Simulation summary

Calculations on the neutral sulfur vacancy (next to 3 Cd and 1 Hg) in trigonal HgCdBeS₃ (P3m1, #156) (24-atom cell, from the pure elements) with HSE06 (remark: doubtful: it includes the strain energy of another functional's geometry) yield a defect formation enthalpy ΔH_f of 1.79 eV.
With PBEsol, we obtain for the (112̄0) surface plane of rhombohedral Hf₂MgC (R3̄m, #166) (6.5 Å film) a N(E) within ~0.2 eV of E_F of 0.856 states/eV per atom.